First-principles data

Within HSE06 hybrid DFT, ScSi2TaO8 [I-4m2] (-2% uniaxial strain along [001]) is found to have a theoretical direct gap E_g,dir of 5.485 eV.